LiPdCrO4 [Imma], gap: own, wavelength: 589, thickness: 200; r2SCAN+U with independent particles and r2SCAN+U's gap; spread of the onset of absorption between polarisations 0.05 eV; absorption coefficient at 589 nm 15.11 per μm; limiting solar efficiency of a film 200 nm thick 19.4 %; electronic permittivity by independent particles 7.22
LiB<sub>2</sub>C<sub>2</sub> [#58], spin-orbit: if heavy; anisotropic Eliashberg theory in r2SCAN; superconducting temperature by anisotropic Eliashberg theory in r2SCAN, with any correction for spin-orbit coupling 32.0 K
TiNbO3N [C2/m]; r2SCAN+U; shear modulus 60 GPa; Young's modulus 164 GPa
Ra2PbTiO6 [P4mm]; r2SCAN; formation energy -2.57 eV per atom